CuNiHfO4 [P4122] | r2SCAN+U | crystal density 7.63 g/cm³ | energy relative to competing phases 162 meV per atom
Mo2MnB2 [P4/mbm] | r²SCAN | largest atomic magnetic moment 2.75 Bohr magnetons | saturation magnetisation μ_0M_s 0.00 T | abs(P(EF)) 0.00 % | energy of the lowest non-ferromagnetic order relative to the ferromagnetic state -20 meV per magnetic atom